Simulation summary

Task: estimate the r²SCAN+rVV10 result for Ag3TeI (Pmmn).
Answer: computed band gap 0.45 eV

Q: What does r²SCAN+rVV10 give for TiK2F6 (P-3m1)?
A: The computed band gap is 5.47 eV.